First-principles data

compound & case & functional & remark & carbon 1s ionisation energy referred to the adsorbate-free surface's vacuum level after calibration against a single measured line [eV] \\
\hline
(101) face of alpha-cristobalite SiO₂ carrying 4.9 hydroxyls per square nanometre as single silanols & C atom (in C11H24N3Zr; bonded to 3 H and N; one of 6 alike) of reacted ZrCp(NMe2)3 (turned into C11H24N3Zr (with H from the slab, on O)), coverage 0.61 per nm² & HSE06 ΔSCF on r²SCAN+rVV10 geometries & its lab check passed, but had no case like this; other products may be lower & 291.13 \\